First-principles data

| compound | case | functional | remark | ¹⁷O NMR quadrupolar coupling parameter C_Q [MHz] | electric-field-gradient (EFG) asymmetry η |
|---|---|---|---|---|---|
| amorphous In-Ga oxide (In:Ga = 1:2) | O atom (bonded to 2 In and 1 Ga; to 1 In and 2 Ga without the defect; 3.20 Å from the defect) at an O vacancy holding one H (charge -1; as H on metal; the missing O was bonded to 3 Ga; nearest metals Ga at 1.6 Å, Ga at 2.1 Å, Ga at 2.9 Å, In at 3.1 Å and In at 3.4 Å) | r2SCAN | such values missed their lab check; a learned potential made the glass; metals trap two of the electrons, and in HSE06 such forms are almost never as stable as charge +1; includes a lasting rearrangement of the glass; the sign means little, as η is near 1 | -4.97 | 0.90 |